{"formula": "CsAgWO₄", "sg": "I4̄, no. 82", "xc": "PBEsol", "volume per atom [Å³ per atom]": 21.7}